## wurtzite AlN (No. 186), nitrogen monovacancy neighboring a substitutional boron impurity at the aluminum site, net spin 1 μB at charge -2 and 0 μB at charge -3, in a metastable form at charge -2
HISS results
remark: it has rearranged away from the named sites; one charge is never the lowest (negative U); the same atoms are lower as another defect; such values missed their lab check
0 K emission peak width (FWHM) for capture of a VBM hole by the -3 charge state: 0.54 eV

## amorphous In-Ga-Zn oxide (In:Ga:Zn = 1:3:6), O atom (neighbours Zn at 1.96 Å (which has 4 O), Zn at 2.00 Å (4 O), Zn at 2.05 Å (4 O), Zn at 2.19 Å (4 O), In at 2.60 Å (6 O)), defect-free, quenched sample 5
r2SCAN results
remark: not checked against measurements; a learned potential made the glass
initial-state O 1s binding energy relative to the average for oxygen in the defect-free film: 0.40 eV